interstitial oxygen in amorphous indium gallium oxide (In:Ga = 2:1), where the defect of charge 0 is a peroxide species, first O coordinated to Ga at 1.92 Å and In at 2.18 Å, second to In at 2.15 and 2.26 Å / HISS (remark: a learned potential made the glass; not checked against measurements, and a related check on crystals missed; one site in one model) / charge-state transition level (0/2-) under the CBM 1.23 eV / charge-state transition level (0/2-) referenced to the VBM 2.14 eV
amorphous Ga-Zn mixed oxide with a molar Ga-to-Zn ratio of 2:1, O atom (bonded to 2 Ga and 2 Zn at 1.86 to 2.16 Å), quenched structure 3, no defects / LAK on r²SCAN geometries (remark: such values missed their lab check; a learned potential made the glass) / ¹⁷O quadrupolar coupling constant C_Q 2.83 MHz
argutite (germania), vanadium dopant on a Ge site, charge 0, spin 1/2, about D2h symmetry, nucleus: O with 2 Ge at 1.87 to 1.90 Å and 1 V at 1.91 Å, 1.91 Å from the atom with the most spin, mean of 4 alike / r²SCAN on HSE06 geometries (remark: in a test radical the isotropic part was over 25% off the all-electron value) / ¹⁷O isotropic hyperfine coupling constant 4.35 MHz / ¹⁷O dipolar hyperfine coupling T (A∥ = a_iso + 2T) 3.15 MHz
h-boron nitride, B-Be pair (B_N–Be_B), at the experimental lattice constants, 0 charge state, spin-1/2, near-Cs symmetry / HSE06 / summed spin population Σρ(B) 0.72 electrons / summed spin population Σρ(Be) 0.09 electrons / summed spin population Σρ(N) 0.19 electrons
germanium-I, O interstitial defect (O_i), at the global minimum of its migration energy profile / HSE06 (remark: the same calculation in r2SCAN missed its lab check) / lowest eigenvalue of the elastic dipole tensor in charge state 0 (positive for lattice expansion) 2.5 eV / intermediate principal elastic dipole component, charge 0 (sign convention: positive = expansive) 2.6 eV / P1 in the 0 charge state (elastic dipole principal values ordered P1 ≥ P2 ≥ P3, positive for dilatation of the crystal) 13.8 eV
clean (10-10) surface of AlN, reaction N2H4(g) → NH2* + NH2* (dissociative adsorption; NH2 goes to the Al atom and NH2 to the N atom) at two top atoms that face each other across a trough (bare Al and bare N), simulation cell of area 1.23 nm² / HSE06-D3(BJ)//r²SCAN+rVV10 (remark: r2SCAN+rVV10 missed its lab check on barriers) / activation energy from the adsorbed state 2.92 eV / barrier height measured from the separated reactants 0.22 eV / reverse activation energy 2.39 eV
tantalum hemicarbide (Ta2C) (P-3m1), vacancy-mediated migration of Ge, Ta-site substitutional–vacancy pair, vacancy also on the Ta site / optB86b-vdW on r²SCAN geometries (remark: not checked against measurements; activation energies built on it missed their lab check) / activation energy for migration within the (001) plane 4.27 eV / Em (3D), upper bound 5.72 eV / energy of the highest solute–vacancy exchange transition state above the lowest-energy solute–vacancy pair 4.27 eV
4H-silicon carbide, Cl dopant on a C site adjacent to a vanadium dopant on a Si site, 4H polytype, charge -1, spin 3/2, on the hexagonal site of C and the hexagonal site of Si, about Cs symmetry, nucleus: C with 4 Si at 1.87 to 1.91 Å, 4.53 Å from the atom with the most spin, mean of 3 alike / r²SCAN on HSE06 geometries / N↑ − N↓ in the atom's Voronoi cell 0.015 electrons
lithium fluoride (LiF) (Fm-3m), cleavage along the (211) plane, interlayer spacing 0.81 Å at the cut, mixed Li/F termination on both faces / r2SCAN / decohesion energy without relaxation at a separation of 1.05 Å beyond the equilibrium interplanar spacing 1.811 J/m2 / decohesion energy without relaxation at a separation of 1.4 Å beyond the equilibrium interplanar spacing 2.428 J/m2 / decohesion energy without relaxation at a separation of 1.9 Å beyond the equilibrium interplanar spacing 3.076 J/m2 / decohesion energy without relaxation at a separation of 2.6 Å beyond the equilibrium interplanar spacing 3.604 J/m2 / decohesion energy without relaxation at a separation of 3.6 Å beyond the equilibrium interplanar spacing 3.933 J/m2 / unrelaxed W_sep at large separation 4.135 J/m2
tetragonal P4mm BaTiO3 (001) grown on a SrO-terminated SrRuO3(001) bottom electrode and capped with an Ag(001) top electrode, in short circuit, 17 cation planes thick, ending in TiO2, cubic perovskite SrRuO3 and fcc Ag strained to fit the film, abrupt single-domain model, polarized away from the top interface, reached by spontaneous reversal from the opposite polarity, planes counted from the interface that the polarization points away from / r²SCAN+rVV10 (remark: not checked against measurements) / local density of states at the Fermi energy in cation plane 1 0.067 per eV per cation / local density of states at the Fermi energy in cation plane 2 0.0024 per eV per cation / local density of states at the Fermi energy in cation plane 3 0.011 per eV per cation / local density of states at the Fermi energy in cation plane 4 0.00012 per eV per cation / local density of states at the Fermi energy in cation plane 5 0.0066 per eV per cation / local density of states at the Fermi energy in cation plane 6 6.9e-05 per eV per cation
amorphous SiO2 (low density), reaction Si-O + H2 → Si-H + H-O of one molecule with one Si-O bond, one site chosen for a low-lying TS, d(Si–O) = 1.63 Å, ∠Si–O–Si = 125°, 4 O on the attacked Si, 2 Si on the leaving O / r²SCAN+rVV10 (remark: this method missed its lab check on reaction energies; the glass is a bond-switching model) / E(product) − E(empty glass) − E(free molecule) 0.91 eV
As-dimer-terminated GaAs(100)-(2×2) with one H per dimer, etch step *Ga + *AsH + HCl(g) + H2O(g) → *Ga-Cl + *AsH-H + H2O(g) (HCl splitting its H-Cl bond over Ga and AsH, with H2O as the proton's relay), cell area 1.28 nm² / r²SCAN+rVV10 / Ga-Cl distance of the newly formed bond in the product 2.44 Å / As-H distance of the newly formed bond in the product 1.52 Å